Calculated properties

compound  theory  theoretical band gap [eV]
lithium niobate-type ZnGeO3  LDA+SOC  1.7